Simulation summary

compound	symmetry	case	theory	remark	result
InSc2N3	P-3m1	-2% uniaxial strain along [0001]	PBEsol	-	harmonic average of the effective mass of holes over crystal directions 0.553 m₀; E_strain 5.057 meV/atom; uniaxial tensile stress (negative in compression) -6.876 GPa
BaCaTi2O6	Amm2	-	r²SCAN	-	harmonic average of the effective mass of holes over crystal directions 1.309 m₀
MgGeNP	P3m1	+2% uniaxial strain along [11-20]	optB88-vdW	-	harmonic average of the effective mass of holes over crystal directions 0.331 m₀
W3MoSe8	Pmm2	+2.4% uniaxial strain along [010]	GFN1-xTB (tight binding)	doubtful	harmonic average of the effective mass of holes over crystal directions 1.161 m₀
B2NP	R3m	-	PBE	-	harmonic average of the effective mass of holes over crystal directions 0.308 m₀; isotropic shear modulus μ (Hill approximation) 186.8 GPa; polycrystalline Young's modulus (Hill) 433.4 GPa; elastic modulus C11 431.6 GPa; elastic modulus C12 95.88 GPa
GaAlO3	Cm	+1% biaxial strain in the (100) plane	BLYP+D3(BJ)	-	harmonic average of the effective mass of holes over crystal directions 3.485 m₀
Ga3InO6	R3	+3% biaxial strain in the (0001) plane	LDA	-	harmonic average of the effective mass of holes over crystal directions 1.786 m₀; E_strain 23.56 meV/atom; ⟨σ∥⟩ (tension positive) 12.32 GPa
SnHfS4	P3m1	+0.75% shear strain between [1-100] and [11-20]	LDA	-	harmonic average of the effective mass of holes over crystal directions 0.686 m₀; E_strain 0.222 meV/atom; shear component of the stress tensor 0.422 GPa
AlInB2N4	Pm	+3% biaxial strain in the (010) plane	GLLB-SC	doubtful	harmonic average of the effective mass of holes over crystal directions 0.600 m₀
Zn6MgSe7	R3m	+1.6% biaxial strain in the (0001) plane, other dimensions held	PBE	-	harmonic average of the effective mass of holes over crystal directions 0.290 m₀; E_strain 4.492 meV/atom; ⟨σ∥⟩ (tension positive) 1.962 GPa
TaBiCs4Cl12	R-3m	-	PBE	-	harmonic average of the effective mass of holes over crystal directions 3.328 m₀
ScYSi2O7	C2	-	r2SCAN+D3(BJ)-ATM	doubtful	harmonic average of the effective mass of holes over crystal directions 2.322 m₀
V3GeTe5Se	Fmm2	+3% shear strain between [010] and [001]	PBE	-	harmonic average of the effective mass of holes over crystal directions 2.280 m₀; E_strain 4.393 meV/atom; shear component of the stress tensor 2.239 GPa
AlGa2ScN4	P-42m	-	PBE	-	harmonic average of the effective mass of holes over crystal directions 1.633 m₀
Lu3TaO7	C2221	-	r2SCAN+rVV10	-	harmonic average of the effective mass of holes over crystal directions 1.771 m₀
RbOH	P21/m	-0.75% biaxial strain in the (010) plane	LDA	-	harmonic average of the effective mass of holes over crystal directions 1.614 m₀; E_strain 0.427 meV/atom; ⟨σ∥⟩ (tension positive) -0.430 GPa
Sn3SiO8	P2/m	at 5 GPa	PBEsol	-	harmonic average of the effective mass of holes over crystal directions 1.519 m₀
GeBi3SbS7	P3m1	-3% biaxial strain in the (0001) plane	WC	-	harmonic average of the effective mass of holes over crystal directions 0.427 m₀
GeSiO4	Cmmm	+1% biaxial strain in the (001) plane	LDA	-	harmonic average of the effective mass of holes over crystal directions 1.289 m₀; E_strain 2.446 meV/atom; ⟨σ∥⟩ (tension positive) 4.507 GPa
AlGa5P6	P3m1	-	PBEsol	-	harmonic average of the effective mass of holes over crystal directions 0.277 m₀
cubic ZrCaO3	Pm-3m	-	mBJ	doubtful	harmonic average of the effective mass of holes over crystal directions 1.528 m₀
Sn2MgO3	-	sheet, +4% uniaxial strain along a shortest lattice vector	r²SCAN	doubtful	harmonic average of the effective mass of holes over crystal directions 8.363 m₀
CrMoS4	P-6m2	-1.2% biaxial strain in the (0001) plane	PBE+D3(BJ)	-	harmonic average of the effective mass of holes over crystal directions 1.175 m₀; E_strain 4.137 meV/atom; ⟨σ∥⟩ (tension positive) -3.420 GPa
InAlS3	R3c	-2% biaxial strain in the (0001) plane	PBEsol	-	harmonic average of the effective mass of holes over crystal directions 0.617 m₀
AlIn2Cu3O6	C2/m	at 6 GPa	AM05	doubtful	harmonic average of the effective mass of holes over crystal directions 2.508 m₀
AgCs2SbCl6 double perovskite	Fm-3m	-	BLYP	-	harmonic average of the effective mass of holes over crystal directions 0.490 m₀
SnGeSi10	Cm	-1% biaxial strain in the (100) plane	PBE	-	harmonic average of the effective mass of holes over crystal directions 0.201 m₀; E_strain 2.794 meV/atom; ⟨σ∥⟩ (tension positive) -2.003 GPa
MoWSSe3	P3m1	-3% uniaxial strain along [0001]	LDA	-	harmonic average of the effective mass of holes over crystal directions 0.777 m₀
monoclinic SrC2	-	-	LDA	-	harmonic average of the effective mass of holes over crystal directions 2.711 m₀
GaCaGeH	P3m1	+2% biaxial strain in the (0001) plane, other dimensions held	r²SCAN	-	harmonic average of the effective mass of holes over crystal directions 0.230 m₀; E_strain 7.626 meV/atom; ⟨σ∥⟩ (tension positive) 3.543 GPa
TiSi2O6	C222	-0.75% biaxial strain in the (001) plane	r²SCAN	-	harmonic average of the effective mass of holes over crystal directions 2.021 m₀; E_strain 0.662 meV/atom; ⟨σ∥⟩ (tension positive) -0.870 GPa
ZnSnO2	P4mm	-	r2SCAN+D3(BJ)	-	harmonic average of the effective mass of holes over crystal directions 1.427 m₀